{"formula": "rhombohedral NaCuTa2O6", "sg": "#146", "case": "at 2 GPa", "xc": "mBJ", "mean electron mass [electron masses]": 0.76}
{"formula": "hexagonal GaBNP", "sg": "#187", "xc": "optB86b-vdW", "mean electron mass [electron masses]": 0.24}
{"formula": "hexagonal Sc3V3N8", "sg": "#174", "xc": "r2SCAN", "mean electron mass [electron masses]": 2.05}
{"formula": "HfZrCl8", "sg": "P2", "xc": "PBE+D3(BJ)", "remark": "doubtful", "mean electron mass [electron masses]": 6.51}
{"formula": "rhombohedral NaAuBr2", "sg": "#166", "case": "at 0.5 GPa", "xc": "WC", "mean electron mass [electron masses]": 0.23}
{"formula": "monoclinic In3AlN4", "sg": "#6", "case": "+0.75% biaxial strain in the (100) plane", "xc": "PBEsol", "mean electron mass [electron masses]": 0.07}
{"formula": "HfSiO4", "sg": "I41/amd", "case": "+2.4% uniaxial strain along [100]", "xc": "optB88-vdW", "remark": "doubtful", "mean electron mass [electron masses]": 3.44}
{"formula": "tetragonal LiLaV2O7", "sg": "#119", "xc": "r2SCAN", "mean electron mass [electron masses]": 0.49}